Q: What does rSCAN give for Sc$_2$O$_3$(0001) (P$\bar{3}$m1, trigonal) (film thickness 22.2 Å)?
A: The E$_{vac}$ − E$_{VBM}$ is 7.25 eV.

Q: What does r²SCAN give for the (100) surface of β-Ga2O3 (C2/m) (11.9 Å film)?
A: The E$_{vac}$ − E$_{VBM}$ is 7.32 eV.

Task: estimate the HSE06@PBE result for an atomically thin sheet of CdI2-type MgI$_2$ (P$\bar{3}$m1, trigonal) (2 ML).
Answer: E$_{vac}$ − E$_{VBM}$ 6.97 eV

Task: estimate the r²SCAN result for the (110) surface of rutile GeO2 (P42/mnm) (6.3 Å film).
Answer: E$_{vac}$ − E$_{VBM}$ 8.45 eV

Task: estimate the revPBE+D3(BJ) result for the (010) surface of LiSbSe2 (P21/m) (11.5 Å film).
Answer: E$_{vac}$ − E$_{VBM}$ 4.78 eV

Task: estimate the r2SCAN+D3(BJ) result for an atomically thin sheet of Hf$_3$SSe$_5$ (R3, rhombohedral) (2 ML).
Answer: E$_{vac}$ − E$_{VBM}$ 6.00 eV

Q: What does vdW-DF give for a sheet of Mo2S3Se (Cm) (1 layer) (remark: doubtful)?
A: The E$_{vac}$ − E$_{VBM}$ is 5.72 eV.

Q: What does PBEsol give for In$_4$P$_3$As(010) (Cm, monoclinic) (film thickness 6.3 Å)?
A: The E$_{vac}$ − E$_{VBM}$ is 5.44 eV.